[rev-vdW-DF2] Ir(EtCp)(CO) adsorbed on Ir(111): d_min(Ir_ads-Ir_surf) = 2.59 Å, shortest adsorbate-to-substrate C–Ir bond distance = 1.96 Å, longest C-C bond length in the adsorbate = 1.52 Å, length of the longest Ir-C bond within the adsorbed species = 2.27 Å, d_C–O of the adsorbed species = 1.18 Å